Crystal  Space group  Method  Remark  Lattice constant b [Å]
AlB3N4  Pmm2  PBE+D3(BJ)  doubtful  6.383